Simulation summary

Within r²SCAN, BaSr3O4 (space group Cmmm) is found to have a B/G of 1.69, a longitudinal speed of sound of 5.45 km s⁻¹, a transverse speed of sound of 3.13 km s⁻¹, a Debye velocity of 3.48 km s⁻¹, a θ_Debye of 394 K and a κ_min of 0.94 W/m-K.